Calculated properties

DFT (PBEsol) run on ZnGaAlSe4 (space group I-4), at 2 GPa (remark: without LO-TO splitting) finished: highest phonon wavenumber at q = 0 (without LO–TO splitting) = 380 cm⁻¹